DFT results

Crystal, System, Functional, Remark, Internuclear distance of the nitrogen-carbon bond [angstrom], Internuclear distance of the nitrogen-silicon bond [angstrom], H···A contact length of the accepted hydrogen bond (D = O) [angstrom], z − z(top heavy atom of the adsorbate-free surface) [angstrom]
amorphous SiO2 with 4.1 OH per nm², "N atom (in a molecule with no bond to the surface; bonded to 2 C and Si; accepting an H bond from O) of intact adsorbed SiH2(NEt2)2, coverage 0.69 per nm²", r2SCAN+rVV10, "one small patch, and a learned potential made the glass; the surface is metastable, as it has a lower form", 1.48, 1.74, 1.80, 0.7